DFT results

hexagonal Sn₃P₄ (P6₃/m) by r2SCAN meta-GGA => formation energy from the elements 0.24 eV/atom
monoclinic Ta₄WC₅ (C2/m) by GGA-PBEsol => formation energy from the elements -0.51 eV/atom